Calculations on the (10-11) surface of BaCaBiBr in #166 (13.5 Å thick) with HSE yield a calculated smallest direct gap of 2.171 eV.
Calculations on V2Pd5Au in I4/mmm with PBEsol+DMFT (remark: not the ground state) yield a calculated band gap of 0.00 eV.
With r²SCAN, we obtain for a neutral F vacancy defect (site 1 of 2) in Li₂PbF₆ in #146 (36-atom cell, μi = μi(pure element)) a formation energy of 3.26 eV.
Calculations on substitutional Ge on the Si site (site 2 of 3) in β′-Mg₉Si₅ (1 of 10 replaced) with PBEsol+D3 (remark: doubtful: it includes the strain energy of another functional's geometry) yield a substitution energy of -0.31 eV.